Calculated properties

[ωB97X-D3(BJ)] ligand redistribution ZrF4(g) + Al(CH3)3(g) → Zr(CH3)F3(g) + Al(CH3)2F(g): reacting Zr-F bond length in reactant 1 = 1.90 Å, Mayer bond order (MBO) of the reactive Zr–F bond in the first reactant = 0.92, Zr partial charge in the first reactant (Hirshfeld scheme) = 1.06 e, r(Al-C) for the reacting bond of reactant 2 = 1.96 Å, Mayer bond index for the Al-C bond that reacts in the second reactant = 1.05, Hirshfeld charge of the aluminum atom in the second reactant = 0.59 e
[rev-vdW-DF2] reaction Al(iPr-amd)Cl2* → Al(iPr-amd)Cl* + Cl* on Al/Ni-terminated NiAl(110), iPr-amd: N,N'-diisopropylacetamidinate: Al-Cl bond length in the transition state (breaking bond) = 3.10 Å, transition-state imaginary-mode wavenumber with immobile slab atoms, sign dropped = 31 cm^-1, Bader charge on the adsorbate in the transition state (net) = -0.40 e, ZPE difference between transition state and initial state = -0.03 eV
[GGA-PBEsol] polar orthorhombic (Pca21) ZrO2 with Gd on 6.25% of the cation sites, Si on 3.12% of the cation sites and compensating vacancies on 1.56% of the O sites, stress-free, one quasi-random Zr29Gd2SiO63 cell, single domain, axis 1 the long one and 3 along the polarization as counted from fluorite (remark: not checked against measurements; functionals disagree widely): 33 component of the piezoelectric stress tensor e = -0.60 C/m²
[binary-encounter-Bethe (BEB) theory on Hartree-Fock orbitals with an ωB97M-V threshold] gaseous CFBr3, name: tribromofluoromethane (remark: not checked against measurements): total electron ionization cross section at 12 eV = 0.303 Å², total electron ionization cross section at 15 eV = 2.11 Å², total electron ionization cross section at 20 eV = 5.27 Å², total electron ionization cross section at 30 eV = 9.44 Å², total electron ionization cross section at 50 eV = 12.8 Å², total electron ionization cross section at 70 eV = 13.4 Å²
[DD-r²SCAN] hafnium silicate (space group I4_1/amd, no. 141), O vacancy defect adjacent to a B-for-Si substitution, lowest formation energy configuration for each q (remark: the supercell may bias an open shell's anisotropy; not checked against measurements): algebraically smallest eigenvalue of P_ij, the elastic dipole tensor, in the +2 charge state with E_F at the valence-band edge (positive if the crystal expands) = -8.8 eV, middle principal elastic dipole moment at charge +2, Fermi level at VBM (sign convention: positive expands the crystal) = -3.9 eV, maximum principal elastic dipole, charge +2, E_F − E_VBM = 0 (positive for expansion) = 5.4 eV
[HSE] 4H-SiC (space group P63mc), interstitial C next to interstitial H, in its lowest form at each charge (remark: not checked against measurements): formation energy change ΔE_form at the VBM for defect charge +1 and a -1.5% hydrostatic change in cell volume = 291 meV, formation energy change ΔE_form at the VBM for defect charge +1 and a +1.5% hydrostatic change in cell volume = -282 meV, E_form(ε_biax = -2%) − E_form(ε_biax = 0), (001) plane, q = +1, E_F = E_V = 783 meV, E_form(ε_biax = +2%) − E_form(ε_biax = 0), (001) plane, q = +1, E_F = E_V = -563 meV, change in defect formation energy at -1% strain under uniaxial stress along [100] for charge state +1, most favorable orientation, Fermi level at the VBM = 138 meV, change in defect formation energy at +1% strain under uniaxial stress along [100] for charge state +1, most favorable orientation, Fermi level at the VBM = -136 meV
[r²SCAN+rVV10] C on the S sublattice in 2D Janus WSSe (2H, free-standing monolayer) (remark: such values missed their lab check): (+/0) donor level above the valence band = -0.29 eV, (+/0) donor level below the conduction band = 2.14 eV, (+1/0) transition level referenced to vacuum = -5.96 eV, (0/-) acceptor level above the valence band = 1.23 eV, (0/-) acceptor level below the conduction band = 0.62 eV, (0/-1) transition level referenced to vacuum = -4.43 eV
[PBE0-D3(BJ)] gas-phase reaction Mo(C4H6)(CO)4 → Mo(CO)4 + butadiene, C4H6: butadiene: d_min(Mo-C) to the leaving ligand in the reactant = 2.304 Å, maximum Mo-C distance to the leaving ligand in the reactant = 2.425 Å, overall Wiberg-Mayer bond order between the leaving ligand and the rest of the complex = 1.22, Bader fragment charge of the leaving ligand before dissociation = -0.23 e, vertical electronic dissociation energy (unrelaxed fragments) = 316 kJ/mol
[harmonic transition-state theory on RPBE//rev-vdW-DF2] AlFI3(ads) → AlFI2(ads) + I(ads) on Al-terminated γ-TiAl(110): log10(k_1/s⁻¹), forward step, T = 200 °C = 6.1, log10(k_1/s⁻¹), forward step, T = 300 °C = 7.2, log10(k_1/s⁻¹), forward step, T = 400 °C = 8.0, lg(k_rev/s⁻¹) at 300 °C, site-normalised, unit coverages = 2.9
[r²SCAN] ferroelectric orthorhombic (Pca2_1) HfO2 with 1.56% uncompensated oxygen vacancies (per O site), (001)-oriented film, +2% biaxial strain, Hf32O63 supercell (remark: not checked against measurements): a-axis length = 5.349 Å, b-axis lattice constant = 5.130 Å, unit-cell dimension along the c axis = 4.996 Å
[LAK on r²SCAN geometries] amorphous oxide with a metal composition of In:Ga:Zn = 1:1:2, O atom (bonded to 1 Ga and 2 Zn; 3.71 Å from the defect) at interstitial H (charge -1; as a hydroxyl; nearest metals Ga at 2.3 Å, Zn at 2.4 Å, Zn at 2.5 Å, Ga at 2.6 Å and In at 2.8 Å) (remark: such values missed their lab check; a learned potential made the glass; metals trap two of the electrons, and in HSE06 such forms are almost never as stable as charge +1; includes a lasting rearrangement of the glass; the sign means little, as η is near 1): nuclear quadrupole coupling constant C_Q of ¹⁷O = 4.23 MHz
[DFT-LDA] anatase TiO2 with 2 Sc for Ti and 2 interstitial Li in 8 formula units, lowest arrangement found, stress-free, space group C2/m, the ideal anatase cell's axes a ≤ b, single domain at 0 K and fixed strain (remark: the same calculation in r2SCAN+rVV10 missed its lab check; functionals give different space groups): b-axis relative permittivity between −1 and +1 MV/cm = 92.3, P_ind along b at 1 MV/cm = 8.08 μC/cm2, dielectric energy density at an applied field of 1 MV/cm in the b direction = 3.55 J/cm³
[r²SCAN ΔSCF on r²SCAN+rVV10 geometries] bare (010) face of beta-Ga2O3, C atom (in C3H9Si; bonded to 3 H and Si; one of 3 alike) of the adsorbed product of the step SiMe3(NMe2) → SiMe3* + NMe2*, surface coverage 0.73 nm⁻² (remark: its lab check passed, but had no case like this; the surface is metastable, as it has a lower form; the product may have lower forms): C 1s XPS peak position on a binding-energy scale zeroed at the adsorbate-free surface's vacuum level and calibrated with one measured line = 289.92 eV
[PBE0-D3(BJ)] gaseous [Ga(NHtBu)3]2: dipole moment = 0.01 D, ε_HOMO = -5.65 eV, theoretical E_gap (HOMO-LUMO) = 5.29 eV, zero-point vibrational energy (ZPVE) = 2185.7 kJ/mol, standard molar entropy S°_m(298 K) = 1031 J/(mol K), harmonic IR peak position of the most intense band = 1265 cm^-1
[r²SCAN+rVV10//rev-vdW-DF2] CH2CCHCCH adsorbed on IrAl(110) exposing both Al and Ir atoms (remark: the same calculation in rev-vdW-DF2 missed its lab check on binding energies): adsorption free energy in the harmonic approximation at 200 °C and 10 Pa = -2.48 eV, adsorption free energy in the harmonic approximation at 300 °C and 10 Pa = -2.15 eV, adsorption free energy in the harmonic approximation at 400 °C and 10 Pa = -1.82 eV
[r²SCAN+rVV10] freestanding (101)-oriented tetragonal HfO2 (P42/nmc) thin film with a thickness of 4 cation layers, orientation given in the axes of a 3.6 × 3.6 × 5.2 Å cell, both faces clean (remark: not checked against measurements): average bond distance in metal layer 1 counting inward from the surface (mean of top and bottom) = 2.155 Å, average bond distance in metal layer 2 counting inward from the surface (mean of top and bottom) = 2.152 Å
[r²SCAN+rVV10//rev-vdW-DF2] surface reaction CH3C(O)2CHC(CH3)O(ads) → acac(ads) + O(ads) on Rh(211), acac: acetylacetonate (remark: the same calculation in rev-vdW-DF2 missed its lab check; the slab's lower magnetic state isn't used): energy barrier for the surface reaction from the adsorbed initial state = 0.56 eV
[PBE0-D3(BJ)] gas-phase reaction SnH3Br → SnH2 + HBr: transition-state imaginary wavenumber (magnitude) = 734 cm^-1, breaking Sn-H bond length in the transition state = 1.845 Å, breaking Sn-Br bond length in the transition state = 2.853 Å, length of the incipient Br-H bond at the first-order saddle point = 1.749 Å
[RPBE] hcp Ru (10-13)[1-210] symmetric tilt grain boundary containing O, solute coverage of one atom per 0.67 nm² (remark: the same calculation in r2SCAN missed its lab check): ΔE_seg for the lowest-energy segregation site, bulk Ru interstitial reference (negative = attractive) = -0.97 eV
[r²SCAN + T-matrix and Boltzmann transport] rutile GeO2 (space group P42/mnm), In on Ge's site, charge -1, no free-carrier scattering, 1e20 defects/cm³, averaged over directions (remark: this method missed its lab check on dopants that give free carriers; the defect's scattering is probably a little low): κ_L (300 K, defect IFC perturbation only) = 45.3 W/m·K
[r²SCAN+rVV10] W(110) surface carrying 10.6 adsorbed chlorine atoms per nm², with no termination before adsorption, removal of one surface atom as WCl(g), 0.85 nm² slab cell (remark: not checked against measurements; an upper bound): removal energy at the easiest site found, with any ligands taken from the surface = 8.43 eV
[B2GP-PLYP-D3(BJ)//ωB97X-D3(BJ)] the gas-phase dissociation PH2(OtBu) → PH2 + OtBu (remark: not checked against measurements): dissociation energy at 0 K = 3.35 eV
[rev-vdW-DF2//r²SCAN+rVV10] Mo(110) with 3.6 Cl per nm² on its terrace, etch step *MoOCl2 + *Cl → MoOCl3(g) (the Mo is an adatom, and takes Cl from the terrace), 1.12 nm² cell (remark: not checked against measurements; the open-shell product is less sure): ΔE_rxn (to separated products) = 5.64 eV
[PBE0-D3(BJ)//ωB97X-D3(BJ)] gas-phase dissociative electron attachment e⁻ + AlHMeCl → AlHCl⁻ + CH3 (remark: not checked against measurements): thermochemical threshold at 0 K = 1.89 eV